First-principles data

| Formula | Space group | Method | Result |
|---|---|---|---|
| Mn<sub>4</sub>ScGe<sub>6</sub> | No. 121 | r2SCAN | per-atom electron population of the occupied Sc(3d) states 1.8; occupied Sc 3d band center relative to the Fermi level -1.95 eV; per-atom electron population of the occupied Mn(3d) states 5.9; occupied Mn 3d band center relative to the Fermi level -2.21 eV; per-atom electron population of the occupied Ge(4s) states 1.5; occupied Ge 4s band center relative to the Fermi level -8.70 eV |
| V<sub>4</sub>Ta<sub>2</sub>Ge<sub>3</sub>N<sub>3</sub> | No. 15 | r2SCAN | per-atom electron population of the occupied Ta(5d) states 3.7; occupied Ta 5d band center relative to the Fermi level -3.99 eV; per-atom electron population of the occupied V(3d) states 3.8; occupied V 3d band center relative to the Fermi level -2.64 eV; per-atom electron population of the occupied Ge(4s) states 1.4; occupied Ge 4s band center relative to the Fermi level -9.47 eV |